SrAg2GeSe4 (I222)
functional: AMSET without the carriers' screening of phonons (r2SCAN's bands fitted to HSE06's, with spin-orbit coupling)
fraction of electron scattering due to polar phonons in the pure crystal at 600 K: 97 %
AMSET n-type PF_best/PF_worst at 600 K and the optimal doping for the best axis: 1.7
peak n-type thermoelectric power factor S²σ at 600 K along the most favorable axis, from AMSET: 5.9 μW/(cm K²)
electron conductivity σn at 600 K (10¹⁹ electrons/cm³, AMSET): 65 S/cm
AMSET carrier mobility at an n-type doping level of 10¹⁹ cm⁻³ and T = 600 K: 40 cm²/(V s)

ordered Mg₀.₅Hg₀.₅Te (R3m, #160)
functional: AMSET without the carriers' screening of phonons (r2SCAN's bands fitted to HSE06's, with spin-orbit coupling)
fraction of electron scattering due to polar phonons in the pure crystal at 600 K: 97 %
AMSET n-type PF_best/PF_worst at 600 K and the optimal doping for the best axis: 1.8
peak n-type thermoelectric power factor S²σ at 600 K along the most favorable axis, from AMSET: 4.2 μW/(cm K²)
electron conductivity σn at 600 K (10¹⁹ electrons/cm³, AMSET): 282 S/cm
AMSET carrier mobility at an n-type doping level of 10¹⁹ cm⁻³ and T = 600 K: 176 cm²/(V s)

In₂TeSe₄ (I4/m, #87)
functional: AMSET without the carriers' screening of phonons (r2SCAN's bands fitted to HSE06's, with spin-orbit coupling)
fraction of electron scattering due to polar phonons in the pure crystal at 600 K: 97 %
AMSET n-type PF_best/PF_worst at 600 K and the optimal doping for the best axis: 1.3
peak n-type thermoelectric power factor S²σ at 600 K along the most favorable axis, from AMSET: 13.1 μW/(cm K²)
electron conductivity σn at 600 K (10¹⁹ electrons/cm³, AMSET): 73 S/cm
AMSET carrier mobility at an n-type doping level of 10¹⁹ cm⁻³ and T = 600 K: 46 cm²/(V s)

Bi₃InSe₆ (R3m, #160)
functional: AMSET without the carriers' screening of phonons (r2SCAN's bands fitted to HSE06's, with spin-orbit coupling)
fraction of electron scattering due to polar phonons in the pure crystal at 600 K: 92 %
AMSET n-type PF_best/PF_worst at 600 K and the optimal doping for the best axis: 1000
peak n-type thermoelectric power factor S²σ at 600 K along the most favorable axis, from AMSET: 5.1 μW/(cm K²)
electron conductivity σn at 600 K (10¹⁹ electrons/cm³, AMSET): 124 S/cm
AMSET carrier mobility at an n-type doping level of 10¹⁹ cm⁻³ and T = 600 K: 74 cm²/(V s)

AgZn₂AlSe₄ (I-42m, #121)
functional: AMSET without the carriers' screening of phonons (r2SCAN's bands fitted to HSE06's, with spin-orbit coupling)
fraction of electron scattering due to polar phonons in the pure crystal at 600 K: 96 %
AMSET n-type PF_best/PF_worst at 600 K and the optimal doping for the best axis: 1.0
peak n-type thermoelectric power factor S²σ at 600 K along the most favorable axis, from AMSET: 4.5 μW/(cm K²)
electron conductivity σn at 600 K (10¹⁹ electrons/cm³, AMSET): 160 S/cm
AMSET carrier mobility at an n-type doping level of 10¹⁹ cm⁻³ and T = 600 K: 100 cm²/(V s)

ordered Mg₀.₅Zn₀.₅Te (P-4m2, #115)
functional: AMSET without the carriers' screening of phonons (r2SCAN's bands fitted to HSE06's, with spin-orbit coupling)
fraction of electron scattering due to polar phonons in the pure crystal at 600 K: 97 %
AMSET n-type PF_best/PF_worst at 600 K and the optimal doping for the best axis: 1.2
peak n-type thermoelectric power factor S²σ at 600 K along the most favorable axis, from AMSET: 5.3 μW/(cm K²)
electron conductivity σn at 600 K (10¹⁹ electrons/cm³, AMSET): 139 S/cm
AMSET carrier mobility at an n-type doping level of 10¹⁹ cm⁻³ and T = 600 K: 86 cm²/(V s)

AsSe₂ (C2, #5)
functional: AMSET without the carriers' screening of phonons (r2SCAN's bands fitted to HSE06's, with spin-orbit coupling)
fraction of electron scattering due to polar phonons in the pure crystal at 600 K: 75 %
AMSET n-type PF_best/PF_worst at 600 K and the optimal doping for the best axis: 1.7
peak n-type thermoelectric power factor S²σ at 600 K along the most favorable axis, from AMSET: 19.7 μW/(cm K²)
electron conductivity σn at 600 K (10¹⁹ electrons/cm³, AMSET): 18 S/cm
AMSET carrier mobility at an n-type doping level of 10¹⁹ cm⁻³ and T = 600 K: 11 cm²/(V s)

RhSnS (P2₁/c, #14)
functional: AMSET without the carriers' screening of phonons (r2SCAN's bands fitted to HSE06's, with spin-orbit coupling)
fraction of electron scattering due to polar phonons in the pure crystal at 600 K: 88 %
AMSET n-type PF_best/PF_worst at 600 K and the optimal doping for the best axis: 1.8
peak n-type thermoelectric power factor S²σ at 600 K along the most favorable axis, from AMSET: 48.6 μW/(cm K²)
electron conductivity σn at 600 K (10¹⁹ electrons/cm³, AMSET): 19 S/cm
AMSET carrier mobility at an n-type doping level of 10¹⁹ cm⁻³ and T = 600 K: 11 cm²/(V s)

Li₂MgHfS₄ (I-4m2, #119)
functional: AMSET without the carriers' screening of phonons (r2SCAN's bands fitted to HSE06's, with spin-orbit coupling)
fraction of electron scattering due to polar phonons in the pure crystal at 600 K: 99 %
AMSET n-type PF_best/PF_worst at 600 K and the optimal doping for the best axis: 459.2
peak n-type thermoelectric power factor S²σ at 600 K along the most favorable axis, from AMSET: 8.2 μW/(cm K²)
electron conductivity σn at 600 K (10¹⁹ electrons/cm³, AMSET): 20 S/cm
AMSET carrier mobility at an n-type doping level of 10¹⁹ cm⁻³ and T = 600 K: 13 cm²/(V s)

Sc₃InS₆ (R3, #146)
functional: AMSET without the carriers' screening of phonons (r2SCAN's bands fitted to HSE06's, with spin-orbit coupling)
fraction of electron scattering due to polar phonons in the pure crystal at 600 K: 99 %
AMSET n-type PF_best/PF_worst at 600 K and the optimal doping for the best axis: 2.7
peak n-type thermoelectric power factor S²σ at 600 K along the most favorable axis, from AMSET: 11.5 μW/(cm K²)
electron conductivity σn at 600 K (10¹⁹ electrons/cm³, AMSET): 9 S/cm
AMSET carrier mobility at an n-type doping level of 10¹⁹ cm⁻³ and T = 600 K: 6 cm²/(V s)

Zn₂InGaO₅ (P6₃/mmc, #194)
functional: AMSET without the carriers' screening of phonons (r2SCAN's bands fitted to HSE06's, with spin-orbit coupling)
fraction of electron scattering due to polar phonons in the pure crystal at 600 K: 99 %
AMSET n-type PF_best/PF_worst at 600 K and the optimal doping for the best axis: 1.1
peak n-type thermoelectric power factor S²σ at 600 K along the most favorable axis, from AMSET: 2.6 μW/(cm K²)
electron conductivity σn at 600 K (10¹⁹ electrons/cm³, AMSET): 49 S/cm
AMSET carrier mobility at an n-type doping level of 10¹⁹ cm⁻³ and T = 600 K: 31 cm²/(V s)

cubic Na₃SbSe₄
functional: AMSET without the carriers' screening of phonons (r2SCAN's bands fitted to HSE06's, with spin-orbit coupling)
fraction of electron scattering due to polar phonons in the pure crystal at 600 K: 87 %
AMSET n-type PF_best/PF_worst at 600 K and the optimal doping for the best axis: 1.0
peak n-type thermoelectric power factor S²σ at 600 K along the most favorable axis, from AMSET: 1.4 μW/(cm K²)
electron conductivity σn at 600 K (10¹⁹ electrons/cm³, AMSET): 9 S/cm
AMSET carrier mobility at an n-type doping level of 10¹⁹ cm⁻³ and T = 600 K: 6 cm²/(V s)

Ag₂CdSiSeS₃ (Cm, #8)
functional: AMSET without the carriers' screening of phonons (r2SCAN's bands fitted to HSE06's, with spin-orbit coupling)
fraction of electron scattering due to polar phonons in the pure crystal at 600 K: 93 %
AMSET n-type PF_best/PF_worst at 600 K and the optimal doping for the best axis: 1.3
peak n-type thermoelectric power factor S²σ at 600 K along the most favorable axis, from AMSET: 4.2 μW/(cm K²)
electron conductivity σn at 600 K (10¹⁹ electrons/cm³, AMSET): 86 S/cm
AMSET carrier mobility at an n-type doping level of 10¹⁹ cm⁻³ and T = 600 K: 54 cm²/(V s)

Hg₂CdZnS₄ (I-42m, #121)
functional: AMSET without the carriers' screening of phonons (r2SCAN's bands fitted to HSE06's, with spin-orbit coupling)
fraction of electron scattering due to polar phonons in the pure crystal at 600 K: 96 %
AMSET n-type PF_best/PF_worst at 600 K and the optimal doping for the best axis: 1.1
peak n-type thermoelectric power factor S²σ at 600 K along the most favorable axis, from AMSET: 2.9 μW/(cm K²)
electron conductivity σn at 600 K (10¹⁹ electrons/cm³, AMSET): 118 S/cm
AMSET carrier mobility at an n-type doping level of 10¹⁹ cm⁻³ and T = 600 K: 74 cm²/(V s)

chalcopyrite CuAlSe₂
functional: AMSET without the carriers' screening of phonons (r2SCAN's bands fitted to HSE06's, with spin-orbit coupling)
fraction of electron scattering due to polar phonons in the pure crystal at 600 K: 94 %
AMSET n-type PF_best/PF_worst at 600 K and the optimal doping for the best axis: 1.0
peak n-type thermoelectric power factor S²σ at 600 K along the most favorable axis, from AMSET: 6.8 μW/(cm K²)
electron conductivity σn at 600 K (10¹⁹ electrons/cm³, AMSET): 219 S/cm
AMSET carrier mobility at an n-type doping level of 10¹⁹ cm⁻³ and T = 600 K: 137 cm²/(V s)

AgMg₂AlS₄ (I-42m, #121)
functional: AMSET without the carriers' screening of phonons (r2SCAN's bands fitted to HSE06's, with spin-orbit coupling)
fraction of electron scattering due to polar phonons in the pure crystal at 600 K: 93 %
AMSET n-type PF_best/PF_worst at 600 K and the optimal doping for the best axis: 1.0
peak n-type thermoelectric power factor S²σ at 600 K along the most favorable axis, from AMSET: 3.4 μW/(cm K²)
electron conductivity σn at 600 K (10¹⁹ electrons/cm³, AMSET): 62 S/cm
AMSET carrier mobility at an n-type doping level of 10¹⁹ cm⁻³ and T = 600 K: 39 cm²/(V s)

chalcopyrite ZnSiAs₂ (I-42d, #122)
functional: AMSET without the carriers' screening of phonons (r2SCAN's bands fitted to HSE06's, with spin-orbit coupling)
fraction of electron scattering due to polar phonons in the pure crystal at 600 K: 90 %
AMSET n-type PF_best/PF_worst at 600 K and the optimal doping for the best axis: 1.2
peak n-type thermoelectric power factor S²σ at 600 K along the most favorable axis, from AMSET: 75.4 μW/(cm K²)
electron conductivity σn at 600 K (10¹⁹ electrons/cm³, AMSET): 190 S/cm
AMSET carrier mobility at an n-type doping level of 10¹⁹ cm⁻³ and T = 600 K: 119 cm²/(V s)

chalcopyrite CuAlTe₂
functional: AMSET without the carriers' screening of phonons (r2SCAN's bands fitted to HSE06's, with spin-orbit coupling)
fraction of electron scattering due to polar phonons in the pure crystal at 600 K: 84 %
AMSET n-type PF_best/PF_worst at 600 K and the optimal doping for the best axis: 1.3
peak n-type thermoelectric power factor S²σ at 600 K along the most favorable axis, from AMSET: 64.2 μW/(cm K²)
electron conductivity σn at 600 K (10¹⁹ electrons/cm³, AMSET): 80 S/cm
AMSET carrier mobility at an n-type doping level of 10¹⁹ cm⁻³ and T = 600 K: 50 cm²/(V s)

Ba₂ZnAs₂ (Ibam, #72)
functional: AMSET without the carriers' screening of phonons (r2SCAN's bands fitted to HSE06's, with spin-orbit coupling)
fraction of electron scattering due to polar phonons in the pure crystal at 600 K: 98 %
AMSET n-type PF_best/PF_worst at 600 K and the optimal doping for the best axis: 1.7
peak n-type thermoelectric power factor S²σ at 600 K along the most favorable axis, from AMSET: 14.7 μW/(cm K²)
electron conductivity σn at 600 K (10¹⁹ electrons/cm³, AMSET): 16 S/cm
AMSET carrier mobility at an n-type doping level of 10¹⁹ cm⁻³ and T = 600 K: 10 cm²/(V s)

wurtz-stannite AgCd₂GaS₄
functional: AMSET without the carriers' screening of phonons (r2SCAN's bands fitted to HSE06's, with spin-orbit coupling)
fraction of electron scattering due to polar phonons in the pure crystal at 600 K: 95 %
AMSET n-type PF_best/PF_worst at 600 K and the optimal doping for the best axis: 1.1
peak n-type thermoelectric power factor S²σ at 600 K along the most favorable axis, from AMSET: 3.8 μW/(cm K²)
electron conductivity σn at 600 K (10¹⁹ electrons/cm³, AMSET): 99 S/cm
AMSET carrier mobility at an n-type doping level of 10¹⁹ cm⁻³ and T = 600 K: 62 cm²/(V s)

BaAgP (P6₃/mmc, #194)
functional: AMSET without the carriers' screening of phonons (r2SCAN's bands fitted to HSE06's, with spin-orbit coupling)
fraction of electron scattering due to polar phonons in the pure crystal at 600 K: 97 %
AMSET n-type PF_best/PF_worst at 600 K and the optimal doping for the best axis: 26.9
peak n-type thermoelectric power factor S²σ at 600 K along the most favorable axis, from AMSET: 23.8 μW/(cm K²)
electron conductivity σn at 600 K (10¹⁹ electrons/cm³, AMSET): 30 S/cm
AMSET carrier mobility at an n-type doping level of 10¹⁹ cm⁻³ and T = 600 K: 19 cm²/(V s)

YCuTe₂ (P2/m, #10)
functional: AMSET without the carriers' screening of phonons (r2SCAN's bands fitted to HSE06's, with spin-orbit coupling)
fraction of electron scattering due to polar phonons in the pure crystal at 600 K: 98 %
AMSET n-type PF_best/PF_worst at 600 K and the optimal doping for the best axis: 6.7
peak n-type thermoelectric power factor S²σ at 600 K along the most favorable axis, from AMSET: 12.0 μW/(cm K²)
electron conductivity σn at 600 K (10¹⁹ electrons/cm³, AMSET): 62 S/cm
AMSET carrier mobility at an n-type doping level of 10¹⁹ cm⁻³ and T = 600 K: 39 cm²/(V s)

Al₂GeTe (I-42d, #122)
functional: AMSET without the carriers' screening of phonons (r2SCAN's bands fitted to HSE06's, with spin-orbit coupling)
fraction of electron scattering due to polar phonons in the pure crystal at 600 K: 89 %
AMSET n-type PF_best/PF_worst at 600 K and the optimal doping for the best axis: 1.7
peak n-type thermoelectric power factor S²σ at 600 K along the most favorable axis, from AMSET: 36.9 μW/(cm K²)
electron conductivity σn at 600 K (10¹⁹ electrons/cm³, AMSET): 98 S/cm
AMSET carrier mobility at an n-type doping level of 10¹⁹ cm⁻³ and T = 600 K: 61 cm²/(V s)

Cu₂MgGeSe₄ (I-42m, #121)
functional: AMSET without the carriers' screening of phonons (r2SCAN's bands fitted to HSE06's, with spin-orbit coupling)
fraction of electron scattering due to polar phonons in the pure crystal at 600 K: 92 %
AMSET n-type PF_best/PF_worst at 600 K and the optimal doping for the best axis: 1.1
peak n-type thermoelectric power factor S²σ at 600 K along the most favorable axis, from AMSET: 8.5 μW/(cm K²)
electron conductivity σn at 600 K (10¹⁹ electrons/cm³, AMSET): 283 S/cm
AMSET carrier mobility at an n-type doping level of 10¹⁹ cm⁻³ and T = 600 K: 176 cm²/(V s)

SrCu₂GeS₄ (I-42m, #121)
functional: AMSET without the carriers' screening of phonons (r2SCAN's bands fitted to HSE06's, with spin-orbit coupling)
fraction of electron scattering due to polar phonons in the pure crystal at 600 K: 98 %
AMSET n-type PF_best/PF_worst at 600 K and the optimal doping for the best axis: 1.0
peak n-type thermoelectric power factor S²σ at 600 K along the most favorable axis, from AMSET: 5.3 μW/(cm K²)
electron conductivity σn at 600 K (10¹⁹ electrons/cm³, AMSET): 37 S/cm
AMSET carrier mobility at an n-type doping level of 10¹⁹ cm⁻³ and T = 600 K: 23 cm²/(V s)

stannite CuZn₂GaS₄
functional: AMSET without the carriers' screening of phonons (r2SCAN's bands fitted to HSE06's, with spin-orbit coupling)
fraction of electron scattering due to polar phonons in the pure crystal at 600 K: 94 %
AMSET n-type PF_best/PF_worst at 600 K and the optimal doping for the best axis: 1.0
peak n-type thermoelectric power factor S²σ at 600 K along the most favorable axis, from AMSET: 4.7 μW/(cm K²)
electron conductivity σn at 600 K (10¹⁹ electrons/cm³, AMSET): 119 S/cm
AMSET carrier mobility at an n-type doping level of 10¹⁹ cm⁻³ and T = 600 K: 74 cm²/(V s)

CsSbS₂ (P2₁/c, #14)
functional: AMSET without the carriers' screening of phonons (r2SCAN's bands fitted to HSE06's, with spin-orbit coupling)
fraction of electron scattering due to polar phonons in the pure crystal at 600 K: 97 %
AMSET n-type PF_best/PF_worst at 600 K and the optimal doping for the best axis: 73.3
peak n-type thermoelectric power factor S²σ at 600 K along the most favorable axis, from AMSET: 7.5 μW/(cm K²)
electron conductivity σn at 600 K (10¹⁹ electrons/cm³, AMSET): 6 S/cm
AMSET carrier mobility at an n-type doping level of 10¹⁹ cm⁻³ and T = 600 K: 4 cm²/(V s)

Bi₂Se₂S (Pnma, #62)
functional: AMSET without the carriers' screening of phonons (r2SCAN's bands fitted to HSE06's, with spin-orbit coupling)
fraction of electron scattering due to polar phonons in the pure crystal at 600 K: 96 %
AMSET n-type PF_best/PF_worst at 600 K and the optimal doping for the best axis: 2.2
peak n-type thermoelectric power factor S²σ at 600 K along the most favorable axis, from AMSET: 6.9 μW/(cm K²)
electron conductivity σn at 600 K (10¹⁹ electrons/cm³, AMSET): 22 S/cm
AMSET carrier mobility at an n-type doping level of 10¹⁹ cm⁻³ and T = 600 K: 14 cm²/(V s)

Ba₂GaGeP (P2₁/m, #11)
functional: AMSET without the carriers' screening of phonons (r2SCAN's bands fitted to HSE06's, with spin-orbit coupling)
fraction of electron scattering due to polar phonons in the pure crystal at 600 K: 92 %
AMSET n-type PF_best/PF_worst at 600 K and the optimal doping for the best axis: 4.5
peak n-type thermoelectric power factor S²σ at 600 K along the most favorable axis, from AMSET: 32.5 μW/(cm K²)
electron conductivity σn at 600 K (10¹⁹ electrons/cm³, AMSET): 39 S/cm
AMSET carrier mobility at an n-type doping level of 10¹⁹ cm⁻³ and T = 600 K: 24 cm²/(V s)

NaSb3O4Br2 (Amm2)
functional: AMSET without the carriers' screening of phonons (r2SCAN's bands fitted to HSE06's, with spin-orbit coupling)
fraction of electron scattering due to polar phonons in the pure crystal at 600 K: 96 %
AMSET n-type PF_best/PF_worst at 600 K and the optimal doping for the best axis: 59.4
peak n-type thermoelectric power factor S²σ at 600 K along the most favorable axis, from AMSET: 4.1 μW/(cm K²)
electron conductivity σn at 600 K (10¹⁹ electrons/cm³, AMSET): 10 S/cm
AMSET carrier mobility at an n-type doping level of 10¹⁹ cm⁻³ and T = 600 K: 6 cm²/(V s)

CuCd₂AlS₄ (I-4, #82)
functional: AMSET without the carriers' screening of phonons (r2SCAN's bands fitted to HSE06's, with spin-orbit coupling)
fraction of electron scattering due to polar phonons in the pure crystal at 600 K: 95 %
AMSET n-type PF_best/PF_worst at 600 K and the optimal doping for the best axis: 1.1
peak n-type thermoelectric power factor S²σ at 600 K along the most favorable axis, from AMSET: 4.1 μW/(cm K²)
electron conductivity σn at 600 K (10¹⁹ electrons/cm³, AMSET): 93 S/cm
AMSET carrier mobility at an n-type doping level of 10¹⁹ cm⁻³ and T = 600 K: 58 cm²/(V s)

CuVO4 (Imma)
functional: AMSET without the carriers' screening of phonons (r2SCAN's bands fitted to HSE06's, with spin-orbit coupling)
fraction of electron scattering due to polar phonons in the pure crystal at 600 K: 89 %
AMSET n-type PF_best/PF_worst at 600 K and the optimal doping for the best axis: 81.1
peak n-type thermoelectric power factor S²σ at 600 K along the most favorable axis, from AMSET: 8.0 μW/(cm K²)
electron conductivity σn at 600 K (10¹⁹ electrons/cm³, AMSET): 1 S/cm
AMSET carrier mobility at an n-type doping level of 10¹⁹ cm⁻³ and T = 600 K: 1 cm²/(V s)